Computed values

| compound | space group | functional | bulk modulus [GPa] |
|---|---|---|---|
| TiOSe | P213 | r2SCAN+U | 140 |
| GdTaRu2 | Fm-3m | r²SCAN | 185 |
| Sc3PS2 | Immm | r²SCAN | 103 |
| Cu3Au3Nb2Se8 | R3m | r²SCAN | 35 |
| KY2S3 | P-3m1 | r²SCAN | 59 |
| AlSi3Te6 | P312 | r2SCAN+D4 | 28 |
| ScWO4 | Cmmm | r2SCAN+U | 218 |
| CdZnO2 | Pmc21 | r²SCAN | 116 |